yavapaiite-type BaHfP<sub>2</sub>O<sub>8</sub>, Ge atom occupying a P lattice site, on 1 of 6 sublattice sites
functional: DFT (PBEsol)
substitution energy: 5.2 eV

tetragonal YRu<sub>4</sub>P<sub>2</sub> (P4<sub>2</sub>/mnm, no. 136), Cu atom occupying a Ru lattice site, on 1 of 16 sublattice sites
functional: r2SCAN meta-GGA
substitution energy: 0.5 eV

Ti2VAu (P4/mmm), Ni substituting for Au, 1 in 8
functional: SevenNet-0 (machine-learned potential)
substitution energy: 0.4 eV

Pb5CdSe3Te3 (Pmm2), Al substituting for Pb (site 3 of 5), 1 in 10
functional: HSE06 hybrid DFT
remark: doubtful: it includes the strain energy of another functional's geometry
substitution energy: 0.5 eV

YTi2Co2 (I4/mmm), Cu substituting for Co, 1 in 10
functional: rMS-RPBEl
remark: doubtful: it includes the strain energy of another functional's geometry
substitution energy: 0.5 eV

orthorhombic In<sub>4</sub>P<sub>2</sub>AsSb (Pmm2, no. 25), Bi atom occupying a P lattice site (site 3 of 3), on 1 of 8 sublattice sites
functional: optB88-vdW
remark: doubtful: it includes the strain energy of another functional's geometry
substitution energy: 0.5 eV

hexagonal CoNb<sub>3</sub>S<sub>6</sub> (P6<sub>3</sub>22, no. 182), Zr atom occupying a Nb lattice site (site 1 of 2), on 1 of 12 sublattice sites
functional: BEEF-vdW
remark: doubtful: it includes the strain energy of another functional's geometry
substitution energy: -0.7 eV

rhombohedral Ba<sub>2</sub>SrRuO<sub>6</sub> (R-3, no. 148), S atom occupying an O lattice site, on 1 of 18 sublattice sites
functional: MS-PBEl
remark: not the ground state; doubtful: it includes the strain energy of another functional's geometry
substitution energy: 2.1 eV

MgYCuP2 (P3m1), Ag substituting for Mg, 1 in 9
functional: PET-OMat-S (machine-learned potential)
substitution energy: 1.4 eV

hexagonal Hf<sub>4</sub>AuC<sub>2</sub>S (P-6m2, no. 187), N atom occupying a C lattice site, on 1 of 8 sublattice sites
functional: AM05
remark: doubtful: it includes the strain energy of another functional's geometry
substitution energy: -1.5 eV

orthorhombic MgB<sub>4</sub> (Pnma, no. 62), Ta atom occupying a Mg lattice site, on 1 of 8 sublattice sites
functional: OFR2
remark: doubtful: it includes the strain energy of another functional's geometry
substitution energy: 2.7 eV

NbW3S6Se2 (Imm2), As substituting for Se, 1 in 4
functional: PET-MAD-S 1.6 (machine-learned potential)
remark: doubtful: it includes the strain energy of another functional's geometry
substitution energy: 1.2 eV

hexagonal perovskite BaNiO3, point defect Al_Ni, 1 in 6
functional: OFR2
remark: doubtful: it includes the strain energy of another functional's geometry
substitution energy: -3.6 eV

tetragonal SrAgAl<sub>6</sub> (P4/mmm, no. 123), Zn atom occupying an Ag lattice site, on 1 of 4 sublattice sites
functional: mBEEF
remark: doubtful: it includes the strain energy of another functional's geometry
substitution energy: 0.5 eV

monoclinic In<sub>5</sub>Al<sub>2</sub>Sb<sub>7</sub> (Cm, no. 8), Hg atom occupying an Al lattice site (site 1 of 2), on 1 of 6 sublattice sites
functional: DFT (PBEsol)
substitution energy: 0.6 eV

monoclinic SrB<sub>2</sub>S<sub>4</sub> (P2/m, no. 10), O atom occupying a S lattice site (site 2 of 2), on 1 of 16 sublattice sites
functional: SevenNet-0+D3(BJ) (machine-learned potential)
substitution energy: -2.4 eV

monoclinic Sc<sub>3</sub>In<sub>3</sub>Ga<sub>2</sub>N<sub>8</sub> (P2/m, no. 10), Mg atom occupying a Ga lattice site (site 2 of 2), on 1 of 4 sublattice sites
functional: DFT-LDA
remark: doubtful: it includes the strain energy of another functional's geometry
substitution energy: -1.0 eV

A15 Nb<sub>3</sub>Sn, Ga atom occupying a Sn lattice site, on 1 of 8 sublattice sites
functional: r2SCAN meta-GGA
substitution energy: 0.1 eV

tetragonal Ti<sub>2</sub>CO (I4<sub>1</sub>/amd, no. 141), N atom occupying a C lattice site, on 1 of 8 sublattice sites
functional: DFT (PBEsol)
substitution energy: -1.6 eV

Cs2TlSb (Imm2), Si substituting for Sb, 1 in 9
functional: HSE06 hybrid DFT
remark: doubtful: it includes the strain energy of another functional's geometry
substitution energy: 2.2 eV

orthorhombic La<sub>4</sub>GaSn<sub>3</sub> (Pmm2, no. 25), Pb atom occupying a Ga lattice site, on 1 of 4 sublattice sites
functional: HSE06 hybrid DFT
substitution energy: -0.2 eV

tetragonal LaScIn (P4/nmm, no. 129), Sn atom occupying an In lattice site, on 1 of 8 sublattice sites
functional: DFT-LDA
remark: doubtful: it includes the strain energy of another functional's geometry
substitution energy: -0.8 eV

monoclinic SrCa<sub>2</sub>Zn<sub>2</sub> (C2/m, no. 12), Ba atom occupying a Sr lattice site, on 1 of 5 sublattice sites
functional: vdW-DF2
remark: doubtful: it includes the strain energy of another functional's geometry
substitution energy: 0.1 eV

monoclinic HfZr<sub>5</sub>TiN<sub>7</sub> (Cm, no. 8), P atom occupying a N lattice site (site 2 of 7), on 1 of 21 sublattice sites
functional: r2SCAN meta-GGA
substitution energy: 2.6 eV